{"compound": "the (11-26)[1-100] symmetric tilt grain boundary in hcp Hf", "method": "GGA-PBEsol", "remark": "not checked against measurements; a lower structure may exist", "work of separation [J/m²]": 3.52}